the P(SiH3)⁺ (isomerized) + SiH3 + 2e⁻ channel in electron-impact ionization of gas-phase P(SiH3)2 was studied in r2SCAN-D4//ωB97X-D3(BJ) (remark: not checked against measurements), where its thermodynamic energy threshold E_thr at 0 K equals 10.90 eV.